First-principles data

amorphous SiO₂ bearing 4.1 fluorine atoms per square nanometer, reaction Mo(CO)6 → Mo(CO)5* + CO, slab cell with a surface area of 1.45 nm² by r2SCAN+rVV10 (remark: one patch of a glass that a learned potential made; the slab has a lower form) -> length of the new Mo-F bond in the product 2.51 Å
Mo(110), with half a layer of O in threefold hollows (2×1), etch step *Mo + *OH + HF(g) → *Mo-F + H2O(g) (HF turning OH into H2O; once the site has reacted with 1 HF), 1.12 nm² cell by r2SCAN+rVV10 -> length of the new Mo-F bond in the product 2.38 Å